Simulation summary

HSE06 on r2SCAN+rVV10 geometries gives non-polar orthorhombic (Pbcn) HfO2 with Sr on 3.12% of the cation sites and compensating vacancies on 1.56% of the O sites (clamped to the polar phase's (001) plane at -3% biaxial strain, in its own lowest orientation, one quasi-random Hf31SrO63 cell) (remark: not checked against measurements) a theoretical Eg (counting any defect levels) of 5.25 eV.
r2SCAN + transition-state theory predicts that an O vacancy in amorphous In-Ga-Zn oxide (In:Ga:Zn = 2:1:1) (171-atom sample no. 8) (remark: a learned potential made the glass; not checked against measurements) has a log₁₀ Dq (cm² s⁻¹), q = +2, at 100 °C of -23.5, a log₁₀ Dq (cm² s⁻¹), q = +2, at 200 °C of -19.0, a log₁₀ Dq (cm² s⁻¹), q = +2, at 300 °C of -16.1 and a log₁₀ Dq (cm² s⁻¹), q = +2, at 400 °C of -14.0.